Relaxed structures from a DFT study of a free-standing (110) film of 6 cation layers cut from rutile (P42/mnm) SnO2; 2×1 cell, bare

They can include metastable forms, forms that only their symmetry keeps from distorting, and reference structures, such as a clean host or a free molecule. Many lattices were held, and may come from another functional. Learned potentials proposed many of the starting structures, and made any amorphous part.

A film (24 O and 12 Sn atoms), relaxed in r2SCAN+rVV10:
36
Lattice="3.2005 0 0 0 6.7145 0 0 0 33.6" pbc="T T F"
O 3.2 3.342 7.024
Sn 1.6 3.346 8.19
O 1.6 1.235 8.268
O 1.6 5.457 8.269
Sn 3.2 6.704 8.539
O 3.2 3.348 9.644
O 3.2 6.71 10.526
Sn 3.2 3.353 11.673
O 1.6 2.036 11.757
O 1.6 4.671 11.752
Sn 1.6 6.711 11.86
O 3.2 6.71 13.129
O 3.2 3.358 13.758
O 1.6 1.303 15.137
Sn 1.6 3.358 15.056
O 1.6 5.412 15.141
Sn 3.2 0.001 15.188
O 3.2 3.357 16.372
O 3.2 0.004 17.228
Sn 3.2 3.361 18.412
Sn 1.6 0.004 18.544
O 1.6 2.058 18.463
O 1.6 4.664 18.459
O 3.2 0.004 19.842
O 0 3.365 20.471
Sn 1.6 3.365 21.741
O 1.6 1.325 21.844
O 1.6 5.405 21.848
Sn 0 0.007 21.927
O 0 3.366 23.074
O 0 0.013 23.956
Sn 0 3.372 25.061
O 1.6 2.126 25.331
O 1.6 4.619 25.332
Sn 1.6 0.015 25.41
O 0 0.019 26.576

A film (48 O and 24 Sn atoms), relaxed in r2SCAN+rVV10:
72
Lattice="6.4011 0 0 0 6.7145 0 0 0 33.5" pbc="T T F"
O 0.001 3.33 6.978
O 3.201 3.329 6.978
Sn 1.601 3.336 8.145
Sn 4.801 3.336 8.145
O 1.601 1.226 8.231
O 4.801 1.226 8.23
O 1.601 5.446 8.227
O 4.801 5.446 8.227
Sn 0.001 6.694 8.498
Sn 3.201 6.694 8.498
O 0 3.34 9.598
O 3.201 3.34 9.598
O 0 6.702 10.483
O 3.201 6.702 10.483
Sn 0 3.347 11.625
Sn 3.201 3.347 11.625
O 1.601 2.029 11.711
O 4.801 2.029 11.711
O 1.601 4.664 11.706
O 4.801 4.664 11.706
Sn 1.601 6.704 11.815
Sn 4.801 6.704 11.815
O 0 6.704 13.083
O 3.201 6.704 13.083
O 0.001 3.354 13.709
O 3.201 3.354 13.709
Sn 1.601 3.354 15.007
Sn 4.801 3.354 15.007
O 1.601 1.3 15.088
O 4.801 1.3 15.088
O 1.601 5.409 15.094
O 4.801 5.409 15.094
Sn 0.001 6.712 15.14
Sn 3.201 6.712 15.14
O 0.001 3.354 16.321
O 3.201 3.354 16.321
O 0.001 0.005 17.178
O 3.201 0.005 17.178
O 1.601 2.059 18.412
O 4.801 2.059 18.412
Sn 0.001 3.362 18.36
Sn 3.201 3.362 18.36
O 1.601 4.666 18.406
O 4.802 4.666 18.406
Sn 1.601 0.005 18.493
Sn 4.801 0.005 18.493
O 0.001 0.006 19.791
O 3.201 0.006 19.791
O 0.001 3.37 20.416
O 3.201 3.37 20.416
Sn 1.601 3.37 21.684
Sn 4.802 3.37 21.684
O 1.601 1.33 21.79
O 4.802 1.33 21.79
O 1.601 5.41 21.794
O 4.802 5.41 21.794
Sn 0.001 0.012 21.875
Sn 3.201 0.012 21.875
O 0.001 3.372 23.017
O 3.201 3.372 23.017
O 0.001 0.018 23.902
O 3.201 0.018 23.902
Sn 0.001 3.38 25.002
Sn 3.201 3.38 25.002
O 1.601 2.133 25.269
O 4.801 2.133 25.269
O 1.601 4.627 25.274
O 4.802 4.627 25.274
Sn 1.601 0.023 25.355
Sn 4.802 0.023 25.355
O 0.001 0.029 26.522
O 3.201 0.029 26.522
